{"formula": "wurtzite aluminum nitride", "case": "Sr_Al, charge 0, spin 1/2, about Cs symmetry, nucleus: N with 4 Al at 1.85 to 1.90 Å, 2.73 Å from the atom with the most spin, mean of 2 alike", "xc": "r2SCAN on HSE06 geometries", "¹⁴N nuclear quadrupole coupling constant [MHz]": -0.14, "Voronoi atomic spin population ρ [electrons]": 0.056}